Simulation summary

[LAK on r²SCAN geometries] amorphous indium-gallium oxide (1:2 In:Ga), O atom (bonded to 1 In and 2 Ga; 2.33 Å from the defect) at an O vacancy (charge +2; the missing O was bonded to 1 In and 2 Ga; nearest metals Ga at 2.0 Å, Ga at 2.1 Å, In at 2.2 Å, Ga at 3.3 Å and Ga at 3.5 Å) (remark: such values missed their lab check; a learned potential made the glass): quadrupole coupling C_Q of ¹⁷O = 5.65 MHz
[r²SCAN with semicore states] amorphous InGaZnO_x (In/Ga/Zn molar ratio 1/3/6), O atom (bonded to 1 Ga and 2 Zn at 1.83 to 1.96 Å), no defects, quench #6 (remark: such values missed their lab check; a learned potential made the glass): quadrupole coupling C_Q of ¹⁷O = 3.38 MHz
[HSE06 on r²SCAN geometries] amorphous In-Ga-Zn oxide (In:Ga:Zn = 2:3:1), O atom (bonded to 2 In and 2 Zn; 3.87 Å from the defect) at interstitial H (charge -1; as H on metal; nearest metals Ga at 1.7 Å, In at 1.9 Å, Ga at 2.8 Å, Ga at 3.0 Å and Ga at 3.0 Å) (remark: such values missed their lab check; a learned potential made the glass; usually not the lowest form at this charge): quadrupole coupling C_Q of ¹⁷O = -2.95 MHz
[LAK on r²SCAN geometries] amorphous gallium-zinc oxide (2:1 Ga:Zn), O atom (bonded to 3 Ga at 1.83 to 1.98 Å), no defects, quench #5 (remark: such values missed their lab check; a learned potential made the glass): quadrupole coupling C_Q of ¹⁷O = 4.24 MHz
[r2SCAN] amorphous indium-zinc oxide (1:3 In:Zn), O atom (bonded to 1 In and 3 Zn; 2.91 Å from the defect) at an O vacancy with one H 2.5 Å away (charge -1; as H on metal; the missing O was bonded to 1 In and 3 Zn; the metals nearest to the vacant site are Zn at 1.5 Å, Zn at 1.7 Å, In at 2.1 Å, Zn at 2.1 Å and Zn at 3.1 Å) (remark: such values missed their lab check; a learned potential made the glass; it may ionize in a larger cell; metals trap two of the electrons, and in HSE06 such forms are almost never as stable as charge +1): quadrupole coupling C_Q of ¹⁷O = 3.92 MHz, field-gradient asymmetry η = 0.25
[LAK on r²SCAN geometries] amorphous indium-zinc oxide (1:5 In:Zn), O atom (bonded to 1 In and 3 Zn; 3.98 Å from the defect) at interstitial H (charge -1; as H on metal; nearest metals In at 1.8 Å, Zn at 1.8 Å, Zn at 2.8 Å, Zn at 2.9 Å and Zn at 3.0 Å) (remark: such values missed their lab check; a learned potential made the glass; usually not the lowest form at this charge): quadrupole coupling C_Q of ¹⁷O = -2.29 MHz
[LAK on r²SCAN geometries] amorphous In-Ga-Zn oxide (In:Ga:Zn = 10:1:1), O atom (bonded to 3 In; 2.54 Å from the defect) at interstitial H (charge -1; as a hydroxyl; nearest metals In at 2.7 Å, In at 2.8 Å, In at 2.8 Å, In at 3.0 Å and In at 3.0 Å) (remark: such values missed their lab check; a learned potential made the glass; metals trap two of the electrons, and in HSE06 such forms are almost never as stable as charge +1; includes a lasting rearrangement of the glass): quadrupole coupling C_Q of ¹⁷O = 4.80 MHz
[LAK on r²SCAN geometries] amorphous indium-gallium oxide (1:1 In:Ga), O atom (of a hydroxyl; neighbours In at 2.16 Å (which has 6 O), In at 2.19 Å (6 O), In at 2.40 Å (4 O); H at 0.970 Å; 0.97 Å from the defect) at interstitial H (charge -1; as a hydroxyl; nearest metals In at 2.5 Å, In at 2.5 Å, In at 2.6 Å, In at 2.8 Å and Ga at 3.0 Å) (remark: such values missed their lab check; a learned potential made the glass; metals trap two of the electrons, and in HSE06 such forms are almost never as stable as charge +1; includes a lasting rearrangement of the glass): quadrupole coupling C_Q of ¹⁷O = -6.38 MHz, field-gradient asymmetry η = 0.20
[LAK on r²SCAN geometries] amorphous In-Ga-Zn oxide (In:Ga:Zn = 1:4:1), O atom (bonded to 3 In and 1 Ga at 2.03 to 2.23 Å), defect-free, quenched sample 7 (remark: such values missed their lab check; a learned potential made the glass): quadrupole coupling C_Q of ¹⁷O = 2.28 MHz
[r2SCAN] amorphous indium-zinc oxide (2:1 In:Zn), O atom (bonded to 3 In and 1 Zn; 2.90 Å from the defect) at an O vacancy (charge 0; the missing O was bonded to 3 In; nearest metals In at 1.7 Å, In at 2.1 Å, In at 3.4 Å, In at 3.6 Å and In at 3.8 Å) (remark: such values missed their lab check; a learned potential made the glass; it may ionize in a larger cell): quadrupole coupling C_Q of ¹⁷O = 2.99 MHz, field-gradient asymmetry η = 0.42
[LAK on r²SCAN geometries] amorphous In-Ga-Zn oxide (In:Ga:Zn = 3:2:1), O atom (bonded to 2 In and 1 Ga; 3.57 Å from the defect) at an O vacancy holding one H (charge +1; as H on metal; the missing O was bonded to 3 In; nearest metals In at 2.0 Å, In at 2.5 Å, In at 3.2 Å, In at 3.3 Å and Ga at 3.5 Å) (remark: such values missed their lab check; a learned potential made the glass): quadrupole coupling C_Q of ¹⁷O = 3.75 MHz
[HSE06 on r²SCAN geometries] amorphous InGaZnO_x (In/Ga/Zn molar ratio 4/1/1), O atom (bonded to 4 In; 3.11 Å from the defect) at an O vacancy (charge +2; the missing O was bonded to 4 In; nearest metals In at 2.2 Å, In at 2.5 Å, In at 2.5 Å, In at 2.6 Å and In at 3.1 Å) (remark: such values missed their lab check; a learned potential made the glass): quadrupole coupling C_Q of ¹⁷O = 2.72 MHz
[LAK on r²SCAN geometries] amorphous gallium-zinc oxide (1:1 Ga:Zn), O atom (bonded to 2 Ga and 2 Zn at 1.87 to 2.10 Å), no defects, quench #8 (remark: such values missed their lab check; a learned potential made the glass): quadrupole coupling C_Q of ¹⁷O = -1.78 MHz
[r²SCAN with semicore states] amorphous indium-gallium oxide (3:1 In:Ga), O atom (bonded to 3 In and 1 Ga at 2.02 to 2.37 Å), no defects, quench #6 (remark: such values missed their lab check; a learned potential made the glass): quadrupole coupling C_Q of ¹⁷O = 2.46 MHz
[LAK on r²SCAN geometries] amorphous indium-gallium oxide (2:1 In:Ga), O atom (bonded to 2 In and 1 Ga; 3.90 Å from the defect) at an O vacancy (charge +2; the missing O was bonded to 4 In; nearest metals In at 2.2 Å, In at 2.4 Å, In at 2.6 Å, In at 2.7 Å and In at 3.5 Å) (remark: such values missed their lab check; a learned potential made the glass; the sign means little, as η is near 1): quadrupole coupling C_Q of ¹⁷O = 3.62 MHz
[r2SCAN] amorphous gallium-zinc oxide (5:1 Ga:Zn), O atom (bonded to 2 Ga and 1 Zn; 2.77 Å from the defect) at an O vacancy holding two H (charge 0; as two H on metals; the missing O was bonded to 3 Ga; nearest metals Ga at 1.9 Å, Ga at 2.1 Å, Ga at 2.6 Å, Ga at 3.0 Å and Ga at 3.4 Å) (remark: such values missed their lab check; a learned potential made the glass; the sign means little, as η is near 1): quadrupole coupling C_Q of ¹⁷O = -5.32 MHz, field-gradient asymmetry η = 0.91
[LAK on r²SCAN geometries] amorphous gallium-zinc oxide (1:5 Ga:Zn), O atom (bonded to 1 Ga and 3 Zn; 3.27 Å from the defect) at an O vacancy (charge 0; the missing O was bonded to 1 Ga and 3 Zn; nearest metals Zn at 1.4 Å, Zn at 1.8 Å, Zn at 1.9 Å, Ga at 3.0 Å and Zn at 3.4 Å) (remark: such values missed their lab check; a learned potential made the glass; includes a lasting rearrangement of the glass): quadrupole coupling C_Q of ¹⁷O = -1.13 MHz
[r2SCAN] glassy Ga₂O₃, O atom (bonded to 3 Ga; 1.70 Å from the defect) at interstitial H (charge +1; as a hydroxyl; nearest metals Ga at 2.4 Å, Ga at 2.4 Å, Ga at 2.5 Å, Ga at 2.5 Å and Ga at 2.6 Å) (remark: such values missed their lab check; a learned potential made the glass): quadrupole coupling C_Q of ¹⁷O = 4.68 MHz, field-gradient asymmetry η = 0.26
[LAK on r²SCAN geometries] glassy In₂O₃, O atom (bonded to 4 In; 2.91 Å from the defect) at interstitial H (charge -1; as a hydroxyl; nearest metals In at 2.6 Å, In at 2.7 Å, In at 2.7 Å, In at 2.8 Å and In at 2.9 Å) (remark: such values missed their lab check; a learned potential made the glass; it may ionize in a larger cell; metals trap two of the electrons, and in HSE06 such forms are almost never as stable as charge +1; includes a lasting rearrangement of the glass): quadrupole coupling C_Q of ¹⁷O = -2.66 MHz
[LAK on r²SCAN geometries] amorphous gallium-zinc oxide (1:2 Ga:Zn), O atom (bonded to 1 Ga and 3 Zn; 3.74 Å from the defect) at interstitial H (charge -1; as a hydroxyl; nearest metals Zn at 2.2 Å, Zn at 2.4 Å, Zn at 2.5 Å, Zn at 2.6 Å and Zn at 2.7 Å) (remark: such values missed their lab check; a learned potential made the glass; metals trap two of the electrons, and in HSE06 such forms are almost never as stable as charge +1; includes a lasting rearrangement of the glass): quadrupole coupling C_Q of ¹⁷O = 2.58 MHz
[r2SCAN] amorphous InGaZnO_x (In/Ga/Zn molar ratio 5/1/3), O atom (bonded to 2 In and 2 Zn; 2.85 Å from the defect) at an O vacancy holding two H (charge +2; as one H on metal and a hydroxyl; the missing O was bonded to 2 In and 2 Zn; nearest metals In at 1.9 Å, Zn at 2.1 Å, Zn at 2.2 Å, In at 2.6 Å and Zn at 3.7 Å) (remark: such values missed their lab check; a learned potential made the glass): quadrupole coupling C_Q of ¹⁷O = 3.95 MHz, field-gradient asymmetry η = 0.71
[r²SCAN with semicore states] amorphous In-Ga oxide (In:Ga = 1:5), O atom (bonded to 3 Ga at 1.82 to 1.99 Å), defect-free, quenched sample 6 (remark: such values missed their lab check; a learned potential made the glass): quadrupole coupling C_Q of ¹⁷O = 5.39 MHz
[HSE06 on r²SCAN geometries] amorphous InGaZnO_x (In/Ga/Zn molar ratio 5/1/6), O atom (bonded to 1 In and 2 Ga; 3.66 Å from the defect) at interstitial H (charge +1; as a hydroxyl; nearest metals Zn at 2.4 Å, Zn at 2.4 Å, In at 2.6 Å, Ga at 2.7 Å and In at 2.9 Å) (remark: such values missed their lab check; a learned potential made the glass): quadrupole coupling C_Q of ¹⁷O = 5.75 MHz
[LAK on r²SCAN geometries] amorphous InGaZnO4 of low density (5.53 g/cm³), O atom (bonded to 1 In, 1 Ga and 2 Zn; to 1 Ga and 2 Zn without the defect; 2.86 Å from the defect) at an O vacancy (charge +2; the missing O was bonded to 1 In, 1 Ga and 2 Zn; nearest metals Zn at 1.5 Å, Ga at 2.3 Å, In at 2.4 Å, Ga at 3.2 Å and Zn at 3.3 Å) (remark: such values missed their lab check; a learned potential made the glass): quadrupole coupling C_Q of ¹⁷O = 5.35 MHz